PBEsol ΔSCF on r2SCAN+rVV10 geometries gives a surface Al atom (bonded to 5 O; 1.3 Å below the adsorbate-free surface's top heavy atom) beside intact adsorbed SnBr4 on hydroxylated α-Al2O3(0001), with 15.3 bridging OH per nm² (coverage 0.73 per nm²) (remark: its lab check passed, but had no case like this; a bond of the surface opens) an Al 2p3/2 CLS relative to the substrate component of 0.48 eV. r2SCAN with HSE06 band edges gives a Zn_i center in monoclinic ZrHfO4 (P21) (chemically ordered alloy) (remark: a lower state may be missing; a further charge may be stable) a highest thermodynamically stable charge state of 2 e and a q_min (lowest stable charge state) of 0.00 e. rev-vdW-DF2 gives the reaction Mo(CH3C(CH2)(CH3)N)* → Mo* + CH3C(CH2)(CH3)N* on Si-terminated tetragonal MoSi2(112) (remark: this method missed its lab check; no saddle, and the path may rise further) a peak energy of the proposed reaction pathway with respect to the adsorbed reactant of 0.88 eV. HISS predicts that V_O near the a-Al2O3/a-InGaZnO4 interface (interface 2, depth 6.6 Å into a-InGaZnO4, CN(Ga) = 2, CN(In) = 1, CN(Zn) = 1, Fermi energy at the a-InGaZnO4 VBM, molecular O2 as reference) (remark: one site in one model; includes a wider rearrangement of the stack; not converged with the cell's size; not checked against measurements) has a defect formation energy in charge state +1 of 0.27 eV and a defect formation energy in charge state 0 of 3.11 eV.